Calculations on F6HgMgNa2 (space group R3, no. 146) (R3 ordered phase, 77% dissimilar pairs) with DFT (PBEsol) yield a CBM effective mass of 0.65 m₀.

Calculations on Ca4Hf3O10 (space group I4/mmm, no. 139) with r2SCAN meta-GGA yield a CBM effective mass of 0.54 m₀.

With HSE06+D3, we obtain for C7H7NO2Se4 (space group P21/c, no. 14) (remark: doubtful) a CBM effective mass of 3.53 m₀.

With r2SCAN+D3(BJ), we obtain for C12H12N2Se2 (space group P-1, no. 2) a CBM effective mass of 2.00 m₀.

With DFT-LDA, we obtain for C6H2B2Cl2S4 (space group P-1, no. 2) (under 2 GPa) a CBM effective mass of 1.36 m₀.

With WC, we obtain for AuKO8Se2 (space group P-1, no. 2) (remark: doubtful) a CBM effective mass of 4.52 m₀.

With DFT (PBEsol), we obtain for BiLaNa2S4 (space group P-1, no. 2) (uniaxially strained by -3% along [001], zero transverse strain) a CBM effective mass of 0.86 m₀.

Calculations on BiNbO4 (space group P2/c, no. 13) with DFT (PBEsol) yield a CBM effective mass of 1.05 m₀.

With DFT (PBEsol), we obtain for Sr4As2ClBr (space group P-1) a CBM effective mass of 0.32 m₀.

Calculations on Bi2GeO5 (space group Cmc21, no. 36) (uniaxial strain ε = -1.2% along [010]) with DFT (PBEsol) yield a CBM effective mass of 0.47 m₀.

Calculations on HfS2O6 (space group P-3m1) with r2SCAN+D3(BJ) yield a CBM effective mass of 0.86 m₀.

Calculations on SnSeO5 (space group C2/c) (at 3 GPa) with DFT (PBEsol) yield a CBM effective mass of 0.45 m₀.

Calculations on PN2Cl5 (space group P1) (at 1.5 GPa) with rev-vdW-DF2 (remark: doubtful) yield a CBM effective mass of 3.44 m₀.

With TASK, we obtain for LuO4Ta (space group Cmc21, no. 36) (uniaxial strain ε = +3% along [001]) a CBM effective mass of 1.46 m₀.

With r2SCAN meta-GGA, we obtain for AgHgIS (space group Pmma, no. 51) (+1.6% equibiaxial strain in (001)) a CBM effective mass of 0.26 m₀.

In the lab, unstrained CdS (P63mc) shows an electron mass of 0.2 m_e (300 K). Calculations on CdS (space group R3m) (+3% uniaxial strain along [1-100]) with r2SCAN meta-GGA yield a CBM effective mass of 0.15 m₀.

With TM, we obtain for MgCd6ZnS8 (space group P-42m) a CBM effective mass of 0.16 m₀.

With HSE06 hybrid DFT, we obtain for BaS (space group Pm-3m) (at 6 GPa) a CBM effective mass of 0.34 m₀.

Calculations on C17H15PO4 (space group P1, no. 1) with r2SCAN+D3(BJ) (remark: doubtful) yield a CBM effective mass of 3.34 m₀.

Calculations on NiAs-type MgTe (space group P63/mmc, no. 194) with TASK yield a CBM effective mass of 0.32 m₀.

With r2SCAN+D3(BJ), we obtain for CuS2C2O6H6 (space group P-1, no. 2) (remark: doubtful) a CBM effective mass of 4.40 m₀.

With r2SCAN+D3(BJ), we obtain for thiourea (CH4N2S) phase VI (under 1.5 GPa) a CBM effective mass of 1.68 m₀.

Experimentally, Kr (solid, Fm-3m) has an electron mass of 0.5 m_e (from Wannier series of methyl iodide impurity, impurity absorption spectra). Calculations on Kr (space group P63/mmc, no. 194) with optB86b-vdW yield a CBM effective mass of 0.53 m₀.

With rVV10, we obtain for C20H24N4O10 (space group P-1, no. 2) (under 1.5 GPa) (remark: doubtful: the cell isn't fully relaxed) a CBM effective mass of 4.27 m₀.